| formula | space group | method | remark | mixing enthalpy with respect to Pmmm V4Cr3Ru and Pmmm Mn4Cr3Ru [meV per atom] |
|---|---|---|---|---|
| MnV3Cr3Ru | Pmmm | AM05 | doubtful: it includes the strain energy of another functional's geometry | -36.89 |